First-principles data

Ca2SF2 [P-3m1] by HSE06 => formation energy -3.3 eV per atom
WNi8 [I4/mmm] by BEEF-vdW => formation energy -0.1 eV per atom
VPt3Se6Te2 [P3m1] by r2SCAN+D3(BJ) (remark: doubtful: it includes the strain energy of another functional's geometry) => formation energy -0.5 eV per atom
Cd2NiC10N4O8H14Cl4 [P-1] by PBEsol => formation energy -0.6 eV per atom